r²SCAN run on CaMg3Se4 (space group Cm), -2.4% uniaxial strain along [010] finished: lattice parameter a = 15.89 Å, unit-cell parameter b = 4.222 Å, unit-cell parameter c = 7.633 Å, crystal density = 3.161 g/cm^3, mean nearest-neighbour distance = 2.593 Å, shortest Mg–neighbor distance in the first coordination shell = 2.539 Å
HSE06+BSE run on MgCa2TeO6 (space group C2/m) finished: binding energy of the lowest Q = 0 exciton = 0.745 eV, real part of the complex refractive index at 589 nm with excitonic effects = 1.969
r²SCAN run on SnCuZr6 (space group Pm-3) finished: density of states within about 0.2 eV of the Fermi energy = 0.607 states/eV per atom
r²SCAN+rVV10 run on L12 triiron aluminide finished: density of states within about 0.4 eV of the Fermi energy = 0.437 states/eV per atom, near-EF spin polarization = -46.71 %, maximum local spin moment = 2.561 μB; vs measured: Fe3Al (Fm-3m): ordered moment = 1.46 μB (for Fe, Fe II site, average)
LDA run on VWTa2S8 (space group Pmm2) finished: density of states within about 0.4 eV of the Fermi energy = 0.578 states/eV per atom, near-EF spin polarization = -0.51 %, maximum local spin moment = 0.336 μB
GFN1-xTB (tight binding) run on Ga3AlBP5 (space group R3m) (remark: without LO-TO splitting) finished: ω_max(Γ) = 652 cm⁻¹
r²SCAN run on IrB4 (space group R-3m) finished: volume = 8.4 Å³/atom
GGA-PBEsol run on Zn4La (space group I4/mmm) (remark: doubtful) finished: intraband plasma frequency ωp (E ∥ ab) = 4.582 eV, unscreened plasma frequency along c = 5.583 eV